At the PBE0-D3(BJ)//ωB97X-D3(BJ) level, the exchange reaction TiHI3(g) + SiH4(g) → TiH2I2(g) + SiH3I(g) (remark: not checked against measurements) shows a reaction enthalpy at 298 K of 116.0 kJ/mol.
According to PBEsol on HSE06 geometries, substitutional copper on the germanium site (Cu_Ge) in rutile germanium(IV) oxide (charge -2, spin 1/2, about C2h symmetry, nucleus: O with 2 Ge at 1.80 to 1.81 Å and 1 Cu at 2.00 Å, 2.0 Å from the atom with the most spin, mean of 2 alike) (remark: the sign means little, as η is near 1) has a quadrupole coupling eQVzz/h of ¹⁷O of -6.57 MHz.
According to r²SCAN on r²SCAN+rVV10 geometries, a C atom (in C11H24N3Zr; bonded to 3 H and N; one of 5 alike) of reacted ZrCp(NMe2)3 (turned into C11H24N3Zr (with H from the slab, on Hf and O)) on OH-terminated m-HfO2(001) (7.6 bridging OH nm⁻²) (coverage 0.95 per nm²) (remark: other products may be lower) has a Bader charge of C (ground state) of 0.48 e, a Bader charge of C (with the core hole, counting its charge) of -0.73 e, an adsorbate's gain of Bader electrons with the core hole (which overstates the charge transfer) of 0.19 and a range of the initial-state C 1s shifts over the like atoms (highest less lowest) of 0.90 eV.
At the rev-vdW-DF2//r²SCAN+rVV10 level, the reaction Sc* + 3 F* + 2 Zn(C2H5)2(g) → Sc vacancy + ScF(C2H5)2(g) + 2 ZnF(C2H5)(g) at a top Sc atom (originally bonded to 5 F) on ScF3(100) at its fivefold site (1.62 nm² cell) (remark: r2SCAN+rVV10 missed its lab check on which materials etch; includes a rearrangement of the surface; the vacancy's form may be peculiar to r2SCAN+rVV10) shows an overall reaction energy per atom removed of 7.68 eV.
According to LAK on r²SCAN geometries, an O atom (neighbours Ga at 1.84 Å (which has 4 O), Ga at 1.88 Å (3 O), Zn at 1.97 Å (4 O); 3.0 Å from the defect) at an O vacancy holding one H (charge 0; as H on metal; the missing O was bonded to 1 Ga and 3 Zn; nearest metals Zn at 1.6 Å, Ga at 1.8 Å, Zn at 2.2 Å, Zn at 2.7 Å and Zn at 3.5 Å) in a-InGaZnO (In:Ga:Zn = 1:3:6) (remark: a learned potential made the glass; this form is never the stable one in HSE06) has a net s spin on the atom (in its PAW sphere) of 0.005 electrons and a net p spin on the atom (in its PAW sphere) of 0.040 electrons.
According to PBEsol, the band of the Mo-N stretch of NH2 bonded to Mo and N (mixed with the skeletal bend at NH bonded to two Mo and N; one mode per cell) at the reacting site after the step N2H4 → NHNH2* + H* (N2H4 dissociates at a bond to H) on Mo(110)-(2×1)-O with O in threefold hollows at half-monolayer coverage (1.1 nm² cell) (remark: such values missed their lab check in r2SCAN+rVV10; the product may have lower forms) has a harmonic wavenumber of 411 cm-1.
At the BEEF-vdW on rescaled rev-vdW-DF2 geometries level, a layer of atomic H on the Ru(10-11) surface (15.1 H atoms/nm²) (remark: the same calculation in rev-vdW-DF2 missed its lab check on pure metals) shows a mean adsorption energy per H atom (H taken from gaseous ½ H2, negative if exothermic) of -0.34 eV.
According to PBEsol, random substitution of tantalum by molybdenum in elemental tantalum [Im-3m] (3.0 per 100 lattice sites) has a typical distance from Mo to the nearest Mo of 4.69 Å, a typical distance from Mo to the nearest Ta of 2.77 Å and a typical distance from Ta to the nearest Ta of 2.82 Å.
According to r²SCAN + Landauer transport, Zn at the Σ3(111)[1-10] coherent twin boundary in fcc Ir (substituting for Ir, 5.21 solute atoms per nm²) (remark: this method missed its lab check on pure metals' clean boundaries; may not be converged) has a specific resistance added to the clean boundary's of 0.503 fΩ m², a specific resistance of 0.601 fΩ m², a mean electron reflection probability of 53.3 % and a Landauer conductance per area of 0.8863 ×10¹⁵ S/m².
At the rev-vdW-DF2 level, an ordered monolayer of the phosphonic acid C11H26NO3P (R-PO(OH)2 → RPO3H* + ½ H2, R = 11-aminoundecyl) on bare Ag(111) (4.63 molecules per nm², 1 per cell) (remark: this kind of calculation missed its lab check) shows a monolayer thickness (from the uncoated surface's top atom to the molecules', not counting H) of 15.0 Å.
At the r²SCAN+rVV10 level, the band of the Si-H stretch of SiH bonded to three Si (one mode per cell) at the reacting site after the step NH3(g) → NH2* + H* (at the two atoms of one dimer (bare Si and bare Si)) on bare Si(001)-2×1 (2.4 nm² cell) (remark: not checked against measurements; the product may have lower forms) shows an infrared intensity (per cell, field normal to the surface) of 17 km/mol.
At the r2SCAN level, a Ga atom (bonded to 4 O; to 5 O without the defect; 2.79 Å from the defect) at an O vacancy with one H 2.9 Å away (charge -1; as H on metal; the missing O was bonded to 4 Ga; the metals nearest to the vacant site are Ga at 1.4 Å, Ga at 1.5 Å, Ga at 2.4 Å, Ga at 3.5 Å and Ga at 3.8 Å) in amorphous In-Ga-O with In:Ga = 1:5 (remark: such values missed their lab check; a learned potential made the glass; metals trap two of the electrons, and in HSE06 such forms are almost never as stable as charge +1) shows a quadrupole coupling C_Q of ⁷¹Ga of 15.3 MHz and a field-gradient asymmetry η of 0.46.
According to HSE06 ΔSCF on r²SCAN geometries, Be on Ga's site next to S on O's site in beta-Ga2O3 [C2/m] (charge +3, on the O site with 4 Ga at 1.87 to 2.07 Å and the Ga site with 6 O at 1.94 to 2.07 Å, atom: S with 2 O at 1.58 to 1.59 Å, 1 Be at 2.12 Å and 1 Ga at 2.48 Å, part of the defect) (remark: such values missed their lab check, which had only other elements) has a core-level S 2p binding-energy shift (relative to S on O's site at charge 0) of 5.83 eV.
At the HSE06 on r²SCAN geometries level, an O atom (bonded to 4 In; 2.67 Å from the defect) at an O vacancy with one H 2.7 Å away (charge -1; as H on metal; the missing O was bonded to 1 In and 2 Zn; the metals nearest to the vacant site are Zn at 1.2 Å, Zn at 1.8 Å, In at 2.3 Å, Ga at 2.9 Å and Ga at 2.9 Å) in InGaZnO4 in the amorphous phase (remark: such values missed their lab check; a learned potential made the glass; metals trap two of the electrons, and in HSE06 such forms are almost never as stable as charge +1; the sign means little, as η is near 1) shows a quadrupole coupling C_Q of ¹⁷O of -2.72 MHz.
According to rev-vdW-DF2, the band of the O-H stretch of OH bonded to Hf (the 2nd highest in wavenumber of 3 such; one mode per cell) at the reacting site after the step O-HfCl(OH)2* + H2O → O-Hf(OH)3* + HCl (earlier: HfCl4 binds at O-H and loses Cl as HCl, then H2O replaces the grafted group's Cl with OH, releasing HCl (twice)) on hydroxylated (101) face of α-cristobalite SiO2 with 4.9 OH nm⁻² present as single silanols (1.6 nm² cell) (remark: such values missed their lab check in r2SCAN+rVV10; the product may have lower forms) has a harmonic wavenumber of 3728 cm-1.
According to a mean-field microkinetic model on optB88-vdW//rev-vdW-DF2 (worse than guessing on published processes), thermal ALD of Ni on Ni(111) from NiCl2, then SiH4 (doses: 10 Pa for 2 s then 100 Pa for 10 s, with 5 s purges) (remark: this model missed its lab check; growth may be false or begin too cold, as the functionals may put it too far downhill; some by-products' volatility is assumed; near this end, growth counts as unlimited only by its amount, and may be saturated) has a highest temperature of the ALD window (scanned from 50 to 400 °C) of 275 °C.
At the r2SCAN level, heavily cadmium-doped silicon (Fd-3m, 3.12% of sites substituted, 1.5×10²¹ cm⁻³) (periodic array of neutral dopants, at the undoped r2SCAN lattice, site symmetry -43m) (remark: not checked against measurements; the moment in the relaxation may come from a coarse k-mesh) shows a magnetic moment per dopant of 0.86 μB.
At the G0W0@ωB97X-D3(BJ)//ωB97X-D3(BJ) level, gaseous CrO2(NEtMe)2 (name: bis(ethylmethylamido)dioxochromium) (remark: not checked against measurements) shows a binding energy of occupied level 7 (counted from the highest, with levels of like energy grouped) of 12.6 eV, a binding energy of occupied level 8 (counted from the highest, with levels of like energy grouped) of 12.6 eV, a binding energy of occupied level 9 (counted from the highest, with levels of like energy grouped) of 12.8 eV, a binding energy of occupied level 10 (counted from the highest, with levels of like energy grouped) of 13.3 eV, a binding energy of occupied level 11 (counted from the highest, with levels of like energy grouped) of 13.5 eV and a binding energy of occupied level 12 (counted from the highest, with levels of like energy grouped) of 13.8 eV.
At the HSE06 level, a silver–sulfur defect pair (Ag_Zn–S_O) in zinc monoxide (charge 0, spin 1/2, about C3v symmetry, nucleus: O with 3 Zn at 1.93 to 1.95 Å and 1 Ag at 2.19 Å, 2.19 Å from the atom with the most spin, mean of 3 alike) shows a net p spin on the atom (in its PAW sphere) of 0.064 electrons.
According to r2SCAN, the 11 non-hydroxyl O atoms (those within 4 Å of the defect) at interstitial H (charge -1; as a hydroxyl; nearest metals Ga at 2.5 Å, Ga at 2.6 Å, In at 2.8 Å, In at 3.0 Å and In at 3.1 Å) in amorphous In-Ga-O with In:Ga = 1:2 (remark: not checked against measurements; a learned potential made the glass; metals trap two of the electrons, and in HSE06 such forms are almost never as stable as charge +1; includes a lasting rearrangement of the glass; without the cell's charged background, about 0.2 eV higher per unit of positive charge) has a mean initial-state O 1s binding-energy shift (relative to the same atoms without the defect) of -0.08 eV.
According to HSE06, substitutional nickel on the tin site (Ni_Sn) in rutile tin(IV) oxide [P42/mnm] (charge +1, spin 1/2, about C2v symmetry, nucleus: Ni with 6 O at 1.85 to 1.93 Å, part of the defect, 1.93 Å from the atom with the most spin) has a net spin on the atom (in its Voronoi cell) of -0.024 electrons, a net s spin on the atom (in its PAW sphere) of -0.002 electrons, a net p spin on the atom (in its PAW sphere) of -0.005 electrons and a net d spin on the atom (in its PAW sphere) of -0.018 electrons.
At the r2SCAN level, a Ga atom (bonded to 5 O at 1.84 to 2.05 Å) in amorphous In-Ga-O with In:Ga = 2:1 (defect-free, quenched sample 4) (remark: such values missed their lab check; a learned potential made the glass) shows a quadrupole coupling C_Q of ⁷¹Ga of 15.0 MHz and a field-gradient asymmetry η of 0.06.
At the BEEF-vdW on rev-vdW-DF2 geometries level, an ordered monolayer of the thiol C10H5F17S (R-SH → RS* + H*, R = 1H,1H,2H,2H-perfluorodecyl, H* on a surface anion) on uncoated GaN(10-10) substrate (2.43 molecules per nm², 2 per cell) (remark: this kind of calculation missed its lab check; such changes were mostly too negative) shows a change in work function on coating (the step in the vacuum level, with no band bending) of 0.29 eV.
At the r2SCAN level, substitutional cadmium on the silicon site (Cd_Si) in 4H-carborundum (4H polytype, charge -2, on the Si site with 4 C at 1.88 to 1.89 Å, atom: C with 3 Si at 1.81 Å and 1 Cd at 2.15 Å, 2.2 Å from the defect) shows a Bader charge of C (ground state) of -2.56 e and a change in the Bader charge of C (from the perfect crystal) of 0.17 e.